DFT results

| Compound | Symmetry | System | Theory | Remark | Result |
|---|---|---|---|---|---|
| HgTe | - | film, in (110) orientation,, ≈12 Å thick, Te → Se substitution at the outermost Te sites | PBEsol | - | mean NN distance 2.705 Å; geometric thickness (center to center of the outermost atoms) 9.120 Å; separation between a replacement atom and the closest atom in the rest of the thin film 2.629 Å |
| TiCd | P4/nmm | (100) surface, 7.2 Å film | PBEsol | - | surface energy γ 1.58 J/m^2 |
| HfSn3Se8 | - | sheet | HSEsol | doubtful: it includes the strain energy of another functional's geometry | alloy formation energy referenced to the corresponding SnSe2 and HfSe2 sheets 41.15 meV atom⁻¹ |
| alpha-WSi2 | - | (110) slab, d_slab = 6.8 Å | optB88-vdW | - | DOS near E_F (about ±0.2 eV) 0.693 states/eV per atom |